First-principles data

When a free-standing (11$\bar{2}$0) slab, 0.65 nm thick, of MoP (space group No. 187) (4 atomic layers thick, top surface covered by an ordered oxygen overlayer at 5.6 atoms nm⁻², T = 300 K, current ∥ [0001], from atomic-sphere projections) is calculated with r2SCAN (remark: a lower magnetic state may have been missed; magnetic here, unlike the bulk, perhaps spuriously; functionals differ widely on its moments; very sensitive to the Fermi level; another spin state competes), the G$_{ads}$/G$_{total}$ (ballistic, adsorbed O) is 1.2 %, the ballistic conductance projected onto layer 1 from the top (Mo + P), normalized to the total is 13.8 %, the ballistic conductance projected onto layer 2 from the top (Mo + P), normalized to the total is 20.5 %, the ballistic conductance projected onto layer 3 from the top (Mo + P), normalized to the total is 24.6 % and the ballistic conductance projected onto layer 4 from the top (Mo + P), normalized to the total is 39.9 %.